First-principles data

Task: estimate the DFT (r2SCAN) result for Au on Mg's site in MgO (space group Fm-3m) (charge +3, atom: Au with 6 O at 2.02 Å, part of the defect).
Answer: net Bader charge on Au in the ground state 1.50 e

Task: estimate the rev-vdW-DF2 result for the reaction AlH(CH3)2* → Al(CH3)2* + H* on Al-terminated RuAl(100) precovered with 2.5 Me-amd per nm² (1.61 nm² cell, Me-amd: N,N'-dimethylacetamidinate) (remark: this method puts whole depositions too far uphill).
Answer: ΔE of reaction with adsorbates at infinite separation 0.56 eV

Q: What does RPBE give for Br at the Σ3 symmetric tilt boundary with (111) boundary plane and [11̄0] tilt axis in fcc Cu (one solute atom per 0.66 nm²) (remark: only its sign in r2SCAN was checked against measurements)?
A: The change in ideal work of separation per segregant atom, Rice-Wang thermodynamic model, segregant remaining at its as-fractured site (negative if embrittling) is -3.14 eV.

Q: What does DFT-PBEsol give for Ru_4 cluster supported on a MoTe₂ monolayer (lowest form found, unreacted with the surface) (remark: the same calculation in r2SCAN+rVV10 missed its lab check; rests on an intact structure that is metastable against reacting with the surface)?
A: The energy per metal atom referenced to the bulk phase of the metal is 2.88 eV, the average energy per atom needed to remove all atoms of the cluster from the surface to vacuum as free atoms is 4.89 eV and the energy to split into supported clusters of 2 and 2 atoms is 4.16 eV.

Q: What does CCSD(T)//ωB97X-D3(BJ) give for the gas-phase dissociation InMe(OtBu) → InMe + OtBu (remark: not checked against measurements)?
A: The dissociation energy at 0 K is 2.01 eV.

Task: estimate the ωB97M-V/SMD//B3LYP-D4 result for In–P bond oxidation in In(OH)₂(H₂O)-PH₂ (InP cluster model) by aqueous H₂O₂ (2 further explicit waters, etchant at 1 mol/L, multistep oxidation) (remark: this method missed its lab check; no saddle was found, so a constrained structure stands in for it; includes the metal's uptake of water; the metal may hold too few waters).
Answer: Gibbs energy at 25 °C of the second transition state, where the indium–oxygen bond forms, referenced to infinitely separated reactants -308.9 kJ/mol

Task: estimate the RPBE result for Ti₂AlN (space group P6₃/mmc) (MAX-phase structure, in tension along [10-10], other stresses relaxed) (remark: not checked against measurements).
Answer: engineering tensile strain at peak stress 25 %

Q: What does hybrid DFT (HSE06) give for Na on the Mg site (Na(Mg)) in MgZn₇Se₈ (space group F4̄3m) (an ordered alloy, with the pure elements as reservoirs) (remark: a lower state may be missing; not checked against measurements)?
A: The formation energy with the Fermi level at midgap is 1.72 eV, the lowest-formation-energy charge state at midgap is -1 e and the formation energy in the -1 charge state with the Fermi level at the valence band maximum is 2.97 eV.

Q: What does LAK with a full core hole on r2SCAN geometries give for an O atom (neighbours Ga at 1.89 Å (which has 5 O), Zn at 2.07 Å (3 O), Zn at 2.07 Å (4 O), Zn at 2.12 Å (5 O), Zn at 2.32 Å (4 O); 3.16 Å from the defect) at an O vacancy (charge 0; the missing O was bonded to 1 Ga and 3 Zn; nearest metals Zn at 1.2 Å, Ga at 1.9 Å, Zn at 2.3 Å, Zn at 2.6 Å and Zn at 3.6 Å) in amorphous InGaZnO_x (In/Ga/Zn molar ratio 2/1/2) (1 eV broadening, energy scale calibrated to ZnO's measured peak) (remark: such values missed their lab check; a learned potential made the glass)?
A: The O K-edge onset energy (σ = 0.25 Mb) is 532.45 eV, the centroid energy of the O K-edge absorption spectrum between 528 and 548 eV is 538.75 eV, the O K-edge XAS peak position (1st of 2 peaks) is 534.5 eV and the O K-edge absorption peak energy (2nd of 2 peaks) is 540.9 eV.

Q: What does B3LYP-D4/C-PCM give for the first transition state in the aqueous cleavage of the Si-Si bond of Si(SiH3)(OH)2-SiH3 (a cluster model of silicon) by HF (1 further explicit water, etchant at 1 mol/L, associative path; at this point: Si-F forms and 2 H transfers)?
A: The Si–Si distance to the leaving group is 2.345 Å, the magnitude of the imaginary vibrational frequency is 209 cm-1, the forming Si–F bond distance is 1.967 Å and the angle θ between the incipient bond and the bond to the leaving group (LG) is 82 °.

Q: What does LAK on r2SCAN geometries give for a Zn atom (bonded to 4 O; 3.87 Å from the defect) at an O vacancy (charge +2; the missing O was bonded to 4 Zn; nearest metals Zn at 2.4 Å, Zn at 2.5 Å, Zn at 2.7 Å, Zn at 2.8 Å and Zn at 3.2 Å) in Ga-Zn-O in the amorphous phase (Ga:Zn at. ratio 1:2) (remark: such values missed their lab check; a learned potential made the glass)?
A: The ⁶⁷Zn quadrupolar coupling constant C_Q is 32.1 MHz.

Q: What does DFT (r2SCAN) give for an O atom (neighbours Ga at 1.92 Å (which has 4 O), In at 2.15 Å (5 O), In at 2.25 Å (6 O), In at 2.34 Å (6 O); 3.96 Å from the defect) at an O vacancy (charge +2; the missing O was bonded to 1 In and 2 Ga; nearest metals Ga at 2.1 Å, In at 2.3 Å, Ga at 2.4 Å, Ga at 3.0 Å and In at 3.5 Å) in In-Ga-O in the amorphous phase (In:Ga at. ratio 1:1) (remark: not checked against measurements; a learned potential made the glass; without the cell's charged background, about 0.2 eV higher per unit of positive charge; with the core hole its sign may differ)?
A: The initial-state ΔBE(O 1s) vs. the O mean in the defect-free film is 0.34 eV and the initial-state O 1s core-level binding energy shift relative to the same atom in the defect-free structure is 1.25 eV.

Task: estimate the ωB97M-V/SMD//B3LYP-D4 result for the reaction of HF with Ge(SiH₃)(OH)₂–SiH₃ (model compound for SiGe) that cleaves the Ge–Si linkage in aqueous solution (2 further explicit waters, etchant at 1 mol/L, direct path with no adduct) (remark: this method missed its lab check).
Answer: Gibbs free energy of association of the separated reactants into the reactant complex at 25 °C 20.3 kJ/mol, Gibbs energy of the first transition state relative to the separated reactants (Ge-F forms, Ge-Si breaks and 2 H transfers, 25 °C) 157.8 kJ/mol, Gibbs free energy of the intermediate (bond cleaved, new group on the central atom) relative to the separated reactants at 25 °C 146.8 kJ/mol, free energy at 25 °C of the second activated complex (2 hydrogen transfers) relative to the sum of the individual reactant free energies 147.6 kJ/mol and free energy of the product complex with respect to the isolated reactants at 25 °C -22.7 kJ/mol

Task: estimate the LAK on r2SCAN geometries result for an O atom (bonded to 2 Ga and 1 Zn at 1.83 to 1.95 Å) (the 4th highest in coupling of 4 such) in Ga-Zn-O in the amorphous phase (Ga:Zn at. ratio 2:1) (defect-free, quenched sample 6) (remark: such values missed their lab check; a learned potential made the glass).
Answer: ¹⁷O quadrupole coupling C_Q (eQV_zz/h) 4.24 MHz

Task: estimate the hybrid DFT (HSE06) result for Co on the Al site (Co(Al)) in alpha-aluminum oxide (space group R3̄c) (charge -1, spin 3/2, about C3 symmetry, nucleus: Al with 6 O at 1.81 to 1.99 Å, 3.18 Å from the atom with the most spin, mean of 3 alike).
Answer: ²⁷Al quadrupolar coupling constant -3.95 MHz, asymmetry parameter of the electric-field-gradient (EFG) tensor 0.70 and spin density integrated over the atom's Voronoi cell 0.001 electrons

Task: estimate the HSE06 on r2SCAN geometries result for an O atom (bonded to 1 In and 2 Ga; 3.48 Å from the defect) at an O vacancy (charge +2; the missing O was bonded to 3 Ga; nearest metals Ga at 1.7 Å, Ga at 2.1 Å, Ga at 2.2 Å, Ga at 2.5 Å and Ga at 3.3 Å) in In-Ga-O in the amorphous phase (In:Ga at. ratio 1:5) (remark: such values missed their lab check; a learned potential made the glass).
Answer: ¹⁷O quadrupole coupling C_Q (eQV_zz/h) 5.62 MHz

Q: What does RPBE give for boron phosphide (space group F4̄3m) (in shear on (111) along [11-2], other stresses relaxed) (remark: the same calculation in r2SCAN missed its lab check; another distortion may set in much earlier; the crystal gives way abruptly)?
A: The theoretical shear strength at the first true-stress peak is 26.4 GPa.

Task: estimate the hybrid DFT (HSE06) result for W on the Hf site (W(Hf)) in HZO (space group Pc) (polar orthorhombic phase, Hf and Zr in alternate (001) planes, charge -2, spin 1, about C1 symmetry, nucleus: Hf with 7 O at 2.06 to 2.24 Å, 3.29 Å from the atom with the most spin) (remark: hardly checked against measurements for such a metal; this charge is never the stable one; the isotropic part lacks core polarization).
Answer: ¹⁷⁷Hf isotropic hyperfine parameter a_iso 3.00 MHz and axial part (A∥ − A_iso)/2 of the ¹⁷⁷Hf hyperfine tensor 0.34 MHz

Q: What does DFT (r2SCAN) give for a suspended (112)-oriented film, 1.13 nm in thickness, of niobium arsenide (space group I4₁md) (10 atomic layers, unlike faces with the top one Nb-terminated, with 3.2 Cl atoms/nm² adsorbed in an ordered layer on the top face) (remark: magnetic here, unlike the bulk, perhaps spuriously; functionals differ widely on its moments)?
A: The Fermi-level DOS normalized per conductor atom is 0.138 states/(eV atom).

Task: estimate the DFT (r2SCAN) result for a Ga atom (bonded to 5 O; 2.92 Å from the defect) at interstitial H (charge +1; as a hydroxyl; nearest metals Ga at 2.3 Å, In at 2.6 Å, Ga at 2.8 Å, Ga at 2.8 Å and Ga at 2.9 Å) in amorphous In-Ga-Zn oxide (In:Ga:Zn = 1:2:1) (remark: such values missed their lab check; a learned potential made the glass).
Answer: C_Q (e²qQ/h) of ⁷¹Ga -15.4 MHz and EFG tensor asymmetry 0.39

Q: What does r2SCAN with a full core hole give for an O atom (neighbours Ga at 1.79 Å (which has 4 O), Ga at 1.88 Å (5 O), Ga at 1.92 Å (6 O)) in amorphous Ga2O3 (defect-free, quenched sample 5, 1 eV broadening, energy scale calibrated to ZnO's measured peak) (remark: not checked against measurements; a learned potential made the glass)?
A: The cross section at the 1st of 3 maxima in the O K-edge NEXAFS spectrum is 1.37 Mb, the O K-edge XAS peak cross-section (peak 2 of 3) is 0.88 Mb and the O K-edge XAS peak height (absolute cross section, 3rd of 3 peaks) is 0.80 Mb.

Task: estimate the DFT (r2SCAN) result for α-Ga₂O₃ (R-3c) doped with Ge on 6.25% of the Ga sites (2.6×10²¹ cm⁻³) (periodic array of neutral dopants, at the undoped r2SCAN lattice) (remark: not checked against measurements).
Answer: average linear lattice strain if the cell were allowed to relax 0.427 %, c-axis strain εc for an unconstrained cell 0.378 %, strain normal to the c axis if the cell were allowed to relax 0.452 %, (Δa/a)/N_dopant 1.65 Å³ and theoretical lattice-strain contribution to the doping-induced band gap change -0.145 eV

Task: estimate the DFT (r2SCAN) result for an O vacancy near the interface of HfO2/SiO2 on Si(001) (model 2) (2.6 Å into the amorphous SiO2 from interface 1, the upper (001) face of Si against SiO2, total charge 0, reaction: Si-Si + H2O → Si-OH + H-Si) (remark: one path at one site in one model; may include a change elsewhere in the stack; not checked against measurements).
Answer: forward energy barrier 0.95 eV, backward barrier 3.47 eV and EFS − EIS -2.51 eV

Task: estimate the HSE06 on r2SCAN geometries result for an In atom (bonded to 6 O; 2.76 Å from the defect) at interstitial H (charge -1; as a hydroxyl; nearest metals In at 2.4 Å, In at 2.7 Å, In at 2.8 Å, In at 2.8 Å and Zn at 3.2 Å) in amorphous In-Zn oxide (In:Zn = 5:1) (remark: such values missed their lab check, which had only other elements; a learned potential made the glass; it may ionize in a larger cell; metals trap two of the electrons, and in HSE06 such forms are almost never as stable as charge +1; includes a lasting rearrangement of the glass).
Answer: quadrupole coupling constant C_Q of ¹¹⁵In 295 MHz